Simulation summary

At the r²SCAN+rVV10 level, WOCl4 adsorbed on a full inhibitor layer of (dimethylamino)trimethylsilane (bound by SiMe3(NMe2) → SiC5H14N* + ½ H2; 2.0 per nm²) on clean W(110) surface (surface cell area 1.48 nm²) shows a minimum interatomic distance between O of the adsorbed molecule and W of the substrate surface of 2.06 angstrom, a minimum distance between tungsten atoms of the molecule and surface tungsten atoms of 2.82 angstrom, a height of the precursor's W relative to the undisturbed layer's topmost non-H atom of -2.0 angstrom and a sum of the Bader net atomic charges over the adsorbed molecule of -1.93 e.
According to r²SCAN+rVV10, MoO2Cl2 adsorbed on a full inhibitor layer of trimethoxy(propyl)silane (bound by Si(nPr)(OMe)3 + H* → SiC5H13O2* + CH4O; 2.0 per nm²), less one molecule per cell, on OH-terminated a-WO3 (4.1 OH/nm²) as a model for tungsten native oxide (surface cell area 1.46 nm²) (remark: one patch of a glass that a learned potential made) has a minimum interatomic distance between O of the adsorbed molecule and W of the substrate surface of 2.22 angstrom, a minimum interatomic distance between Mo of the adsorbed molecule and O of the substrate surface of 2.13 angstrom, a height of the precursor's Mo relative to the undisturbed layer's topmost non-H atom of -2.4 angstrom and a sum of the Bader net atomic charges over the adsorbed molecule of -0.07 e.